Calculated properties

crystal  space group  method  ΔH_f [eV atom⁻¹]
Rb4NaLu3Ta2O12  P2  r2SCANh  -2.93